Compound	Space group	System	Method	Remark	Result
interstitial O in non-crystalline In-Zn oxide of metal ratio In:Zn = 1:2	-	at a site where it rests at charge 0 as a peroxide ion, with O bonded to In at 2.18 Å, In at 2.23 Å, In at 2.32 Å, and O bonded to Zn at 2.02 Å, Zn at 2.05 Å, Zn at 2.27 Å	HSE06 (relaxed in HSE06)	a learned potential made the glass; not checked against measurements, and a related check on crystals missed; the RPA puts such levels lower in energy; one site in one model; includes a lasting rearrangement of the glass	E_CBM - E(0/-2) 0.58 eV
polar orthorhombic (Pca21) ZrO2 with Gd on 12.5% of the cation sites, Ti on 6.25% of the cation sites and compensating vacancies on 3.12% of the O sites	-	stress-free, one quasi-random Zr26Gd4Ti2O62 cell, single domain, axis 1 the long one and 3 along the polarization as counted from fluorite	r2SCAN+rVV10	not checked against measurements; the polar phase is strongly distorted	piezoelectric stress coefficient e33 -0.67 C/m²; piezoelectric stress coefficient e31 -0.56 C/m²; piezoelectric stress coefficient e32 -0.60 C/m²; piezoelectric stress coefficient e15 0.05 C/m²; piezoelectric stress coefficient e24 0.77 C/m²
copper	Fm-3m, #225	step along [1-12] on the (110) surface, vicinal model: unreconstructed (11 9 -1), single-height steps, terrace width = 10.3 Å	LDA on rescaled PBEsol geometries	rough, as it depends on the slab's thickness; such dipoles came out smaller than the few measured ones	dipole moment per step-edge period μ_step (positive for a work function decrease) 0.005 D
Hf2Si2O5N2 with an amorphous structure	-	reaction Hf-N + H2O → Hf-OH + H-N of one molecule with one Hf-N bond, single representative bond, d(Hf–N) = 2.12 Å, attacked Hf bonded to 3 O + 2 N, leaving N to 1 Si + 2 Hf at 99° and 135° from the bond	PBE0-D3(BJ) on r2SCAN+rVV10 geometries	not checked against measurements; a learned potential made the glass; the search is unsure in glasses with a metal	energy of the pre-reaction complex relative to the gas-phase molecule and the bare glass 0.29 eV
atomic oxygen adsorbed on suspended monolayer 2H-MoS2 subjected to 4% equibiaxial tension	-	-	HSE06	such sites, shapes and spins missed their lab check	net spin magnetic moment (q = 0) 0.0 μ_B; nearest-neighbor distance of the O atom (to S) in the 0 charge state 1.46 angstrom; elevation of the oxygen atom above the sheet's outer plane of atoms with charge 0 1.36 angstrom; QB(O) at q = 0 -1.25 e
clean NiSi(010) (Pnma setting, b the shortest axis)	-	Al atom (bonded to 3 C, and to 2 Ni of the surface) of intact adsorbed AlMe3, surface coverage 0.89 nm⁻²	PBEsol ΔSCF on r2SCAN+rVV10 geometries	its lab check passed, but had no case like this; the thin slab distorts; the surface is metastable, as it has a lower form; its calibration, in a metal, may not carry over; at best metastable, as a reacted form is lower	Al 2p3/2 BE (vs. EF, one-point calibration to experiment) 72.86 eV
amorphous Si3N4 with 4.3 NH2 and 4.3 NH per nm²	-	reaction N-H* + SiH2(NEt2)2 → N-SiH2(NEt2)* + HNEt2 (SiH2(NEt2)2 = bis(diethylamino)silane), 2.33 nm² cell	rev-vdW-DF2//r2SCAN+rVV10	not checked against measurements; its edge-sharing tetrahedra may be unusually reactive; one patch of a glass that a learned potential made; the slab has a lower form	reaction energy from the separated reactants to the adsorbed products -0.81 eV; net reaction energy with reactants and products at infinite separation -0.51 eV; energy required to desorb the gaseous product 0.30 eV
gas-phase dissociative ionization e⁻ + B(allyl)Me2 → B(allyl)Me + CH3⁺ + 2 e⁻	-	-	PBE0-D3(BJ)//ωB97X-D3(BJ)	not checked against measurements	0 K thermochemical threshold energy 13.40 eV
clean (100) surface of silicon with buckled dimers in a p(2×2) arrangement	-	recoil ejection of Si from the surface, kick along the outward normal to the Si atom, which has 4 Si-Si bonds to the surface and lies 1.46 Å below the highest atom, 1.18 nm² cell at 0 K, one trajectory after a recoil of 10.49 eV	r2SCAN molecular dynamics	-	kinetic energy of Si along the surface normal at t = 58.78 fs 2.45 eV; kinetic energy of Si along the surface normal at t = 72.53 fs 1.65 eV; kinetic energy of Si along the surface normal at t = 89.35 fs 1.07 eV; kinetic energy of Si along the surface normal at t = 109.74 fs 0.76 eV
[RhCl(CO)2]2/Al(CH3)3/H2 thermal ALD process for RhAl on Al/Rh-terminated RhAl(110)	-	doses: 10 Pa for 2 s then 100 Pa for 10 s then 100 Pa for 10 s, with 5 s purges	a mean-field microkinetic model on optB88-vdW//rev-vdW-DF2 (worse than guessing on published processes)	this model missed its lab check; growth from the precursor alone may be false; the model has no sink for the precursor's carbon, so any that stays limits growth; self-limited growth; the amount may depend on the film's assumed reach	net GPC (Al, 300 °C) 19 atoms/nm²; net GPC (Rh, 300 °C) 27 atoms/nm²
t-WSi2(110)/Si-terminated 3C-SiC(111) coincidence interface containing interstitial F	-	ground-state interstitial site, one solute per 0.71 nm² of interface, 4:9 surface-cell match, rotation angle 0.2°, SiC under -1.7% and -2.5% in-plane strain	r²SCAN	not checked against measurements; an idealized interface, with no sites tried inside the SiC	ΔE for moving the solute from an interstitial site in bulk WSi2 to the segregation site (negative = downhill) -5.00 eV
P at the Σ5 (310)[001] symmetric tilt grain boundary in bcc Mo	-	interstitial occupancy, solute areal density of 1.27×10¹⁴ cm⁻²	r2SCAN + Landauer transport	this method missed its lab check on pure metals' clean boundaries; may not be converged	solute-induced increase in specific grain boundary resistance 0.079 fΩ m²; resistance–area product (RA) 0.747 fΩ m²; mean electron reflectance 47.8 %; ballistic Landauer conductance per unit area 0.6401 ×10¹⁵ S/m²
a-InGaZnO4 at a low density of 5.24 g/cm³	-	O atom (neighbours Ga at 1.87 Å (which has 4 O), In at 2.02 Å (4 O), Zn at 2.17 Å (4 O); 1.84 Å from the defect) at an O vacancy (charge +2; the missing O was bonded to 1 In, 2 Ga and 1 Zn; nearest metals Ga at 1.9 Å, Ga at 2.0 Å, Zn at 2.1 Å, In at 2.5 Å and Zn at 3.7 Å), broadened by 1 eV, energy scale aligned to the experimental peak of ZnO	r2SCAN with a full core hole	not checked against measurements; a learned potential made the glass; includes a lasting rearrangement of the glass	O K-edge XAS peak cross-section (1st of 3 peaks) 0.93 Mb; X-ray absorption cross-section σ at the 2nd of 3 O K-edge peaks 0.69 Mb; photoabsorption cross-section σ at the 3rd of 3 O K-edge peaks 0.39 Mb
SiCl2F adsorbate on Mo3Si(110), Si-terminated	-	-	rev-vdW-DF2	-	nearest surface Mo distance from adsorbate Si 2.49 angstrom; nearest surface Mo distance from adsorbate Cl 2.64 angstrom; F–Si bond length in the adsorbate 1.62 angstrom; longest Si-Cl bond length in the adsorbate 2.26 angstrom
amorphous In-Ga-Zn-O (In:Ga:Zn = 1:3:2)	-	12 O atoms (those within 4 Å of the defect) at an O vacancy (charge +2; the missing O was bonded to 1 In, 1 Ga and 1 Zn; nearest metals In at 2.4 Å, Zn at 2.4 Å, Ga at 3.2 Å, Ga at 3.3 Å and In at 3.4 Å)	r²SCAN	not checked against measurements; a learned potential made the glass; includes a lasting rearrangement of the glass; without the cell's charged background, about 0.2 eV higher per unit of positive charge	average O 1s XPS binding-energy shift (initial-state approximation, referenced to the same atoms without the defect) 0.26 eV
amorphous In-Zn mixed oxide with a molar In-to-Zn ratio of 1:1	-	O atom (of those within 4 Å) whose 1s level changes most at an O vacancy (charge +2)	HSE06 ΔSCF on r2SCAN geometries	not checked against measurements; a learned potential made the glass; some sites aren't minima in HSE06; some sites include a lasting rearrangement of the glass	1-sigma scatter of the oxygen 1s core-electron binding energy shift (ΔCEBE) across 16 sites 0.43 eV
clean Pt(111) surface versus an a-SiO2 surface with 4.1 OH groups per nm²	-	initial uptake of tricarbonyl(trimethylenemethane)ruthenium after the inhibitor trimethoxy(propyl)silane (100 Pa; a full layer wherever it stays), partial pressure of the precursor: 10 Pa	transition-state theory on r2SCAN+rVV10 (no better than guessing on published processes)	this method missed its lab check on sticking probabilities; first steps on ideal surfaces, not a film's selectivity; one patch of a glass that a learned potential made; the limits are for a further step that takes 1 s or no time; the reference surface relaxed to a lower form; the slab has a lower form; this approach missed its lab check on selectivity; uptake on Pt(111) is rough	lower bound on the base-10 logarithm of the uptake rate on Pt(111) relative to SiO2 at 150 °C 1.0; lower bound on the base-10 logarithm of the uptake rate on Pt(111) relative to SiO2 at 250 °C -1.4; lower bound on the base-10 logarithm of the uptake rate on Pt(111) relative to SiO2 at 350 °C -3.1; upper limit of log10(R_Pt(111)/R_SiO2) for uptake at 150 °C 7.0; upper limit of log10(R_Pt(111)/R_SiO2) for uptake at 250 °C 7.2; upper limit of log10(R_Pt(111)/R_SiO2) for uptake at 350 °C 8.1
iridium (331) surface	Fm-3m, #225	non-reconstructed, misoriented from the (111) plane	r2SCAN+rVV10 on rescaled PBEsol geometries	not checked against measurements	surface energy per unit area 3.35 J/m2
lead-doped ZrO2, antipolar orthorhombic phase (Pbca), 3.12% of cation sites doped, 1.56% of oxygen sites vacant as compensation	-	fully relaxed, single Zr31PbO63 SQS	r2SCAN+rVV10	-	unit-cell volume per cation site 33.84 Å^3
dissociation of adsorbed Al(C2H5)2(acac) into adsorbed Al(C2H5)2 and adsorbed acac on Al/Co-terminated CoAl(110)	-	acac: acetylacetonate	optB88-vdW//rev-vdW-DF2	the same calculation in rev-vdW-DF2 missed its lab check; the program warned about an electronic state; DFT didn't follow the whole path	ETS − EIS, with the adsorbed reactant as initial state 1.00 eV; TS energy vs. gas-phase reactant -0.91 eV
the reaction MoF6* + SiI3* → MoF5* + SiFI3* on Si-terminated tetragonal MoSi2(112)	-	-	optB88-vdW//rev-vdW-DF2	the same calculation in rev-vdW-DF2 missed its lab check; only an estimate, as no saddle converged; further bonds break past the saddle	activation energy relative to the separately adsorbed reactants 1.27 eV
hydroxylated m-ZrO2(-111) surface (4.5 bridging OH/nm²)	-	H2 adsorbed on a full inhibitor layer of butylphosphonic acid (bound by BuPO3H2 + OH* → PC4H10O3* + H2O; 4.5 per nm²), lateral cell area: 1.33 nm²	r2SCAN+rVV10	this method missed its lab check on layers' densities and losses; the reference surface relaxed to a lower form	energy of molecular adsorption, with negative values meaning bound -0.06 eV
free pair of neutral hydrogen and zirconium atoms	-	lowest-energy electronic state found	scalar-relativistic r2SCAN	-	energy difference ΔE between the second-lowest and lowest electronic configurations found at a separation of 0.25 Å 0.50 eV; energy difference ΔE between the second-lowest and lowest electronic configurations found at a separation of 0.3 Å 0.57 eV; energy difference ΔE between the second-lowest and lowest electronic configurations found at a separation of 0.35 Å 0.64 eV; energy difference ΔE between the second-lowest and lowest electronic configurations found at a separation of 0.4 Å 0.15 eV; energy difference ΔE between the second-lowest and lowest electronic configurations found at a separation of 0.45 Å 0.28 eV; energy difference ΔE between the second-lowest and lowest electronic configurations found at a separation of 0.5 Å 0.34 eV
process H2O + GeF2(SiH3)2 → GeF2(OH)(SiH3) + SiH4 in the aqueous phase	-	in pure water, 1 M undissociated molecules, continuum solvation only	ωB97M-V/SMD//B3LYP-D4	checked against only a few measurements	ΔG at 25 °C -40.2 kJ mol⁻¹; reaction energy (electronic, no ZPE or thermal corrections) -22.5 kJ mol⁻¹
near-interface oxygen vacancy in a-HfO2/a-InGaZn4O7	-	6.7 Å from interface 1 on the amorphous InGaZn4O7 side	HISS	one site in one model; one charge is only metastable; the glass itself may hold the carrier; a lower structure may be missing; the same calculation in HSE06 missed its lab check	(+2/0) charge transition level above the a-InGaZn4O7 VBM 3.54 eV
gas-phase dissociation TaCl3(OMe) → TaCl2(OMe) + Cl	-	-	ωB97M-V//ωB97X-D3(BJ)	not checked against measurements; spin-contaminated	bond dissociation energy D_0 4.21 eV
Al3Zr	I4/mmm	Al vacancy, D023 structure	r²SCAN	this method missed its lab check on diffusion in compounds	E_f,eff (300 °C, stoichiometric composition) 1.56 eV
SiCl3OC(CH3)(CHC(CH3)(O)) on the Co/Si-terminated CoSi(100) surface	-	-	detailed balance with unit sticking on optB88-vdW//rev-vdW-DF2	the same calculation in rev-vdW-DF2 missed its lab check on binding energies; a lower, chelated state may have been missed	log10(kd/s⁻¹) for desorption at 200 °C -4.0; log10(kd/s⁻¹) for desorption at 300 °C 0.1; log10(kd/s⁻¹) for desorption at 400 °C 3.0
5-layer stack of WSe2 in AbA BcB AbA BcB CbC stacking	-	stacking sequence read from the bottom up, capital letters denote anions	HSE06 on r2SCAN+rVV10 geometries	not checked against measurements	calculated energy band gap 1.64 eV
amorphous In-Ga-Zn-O (In:Ga:Zn = 1:1:2)	-	O atom (bonded to 1 In and 3 Zn at 1.93 to 2.11 Å), sample 6, generated by quenching, no defect introduced	LAK on r2SCAN geometries	such values missed their lab check; a learned potential made the glass	¹⁷O C_Q -2.53 MHz
the reaction CH2NH* → CH2N* + H* on N/Ti-terminated TiN(100)	-	-	optB88-vdW//rev-vdW-DF2	the same calculation in rev-vdW-DF2 missed its lab check	ETS − EIS, with the adsorbed reactant as initial state 1.18 eV; TS energy vs. gas-phase reactant 0.08 eV
interface-adjacent O vacancy for o-Hf0.5Zr0.5O2(100) on a-SiO2	-	0.3 Å into the orthorhombic Hf0.5Zr0.5O2 from interface 1, total charge +2, reaction: H in the O vacancy + H on a nearby anion → the vacancy + H2	r2SCAN + harmonic transition-state theory	one path at one site in one model; an end point may not be fully relaxed; more than one step, with one saddle converged; only H's modes are counted, with one too many at the saddle; no tunnelling; not checked against measurements	forward kinetic isotope effect, kH/kD, at 125 °C 1.2; forward kinetic isotope effect, kH/kD, at 400 °C 1.1